Computed values

Crystal; Space group; Method; D(E) averaged from about 0.2 eV below to about 0.2 eV above E_F [states/eV per atom]; Average electron speed at the Fermi level [10⁵ m/s]; Spin polarization near E_F [%]; Largest local magnetic moment (spin contribution) [μ_B]
NbCo2Pt; Fm-3m; LDA; 1.510; 1.968; -48.59; 0.374